free-standing GeO2(001) thin film (rutile, P42/mnm, 10 cation layers), 2×2 supercell, 8 H2O adsorbed on each surface per 78 Å² cell by LDA on r²SCAN+rVV10 geometries (remark: not checked against measurements) → energy relative to the bulk rutile (P42/mnm) phase and free H2O at 0 K -262.2 meV per cation
a free-standing (001) film of 6 cation layers cut from α-PbO2-type (Pbcn) TiO2, indexed on a 4.5 × 5.5 × 4.9 Å cell, 2×1 cell, with 3 H2O taken up on each face per 50 Å² cell by LDA on r²SCAN+rVV10 geometries (remark: not checked against measurements; these methods wrongly put other TiO2 phases below rutile) → energy relative to the bulk rutile (P42/mnm) phase and free H2O at 0 K -83.9 meV per cation, energy of the crystal that it was cut from relative to the bulk rutile (P42/mnm) phase -28.2 meV per cation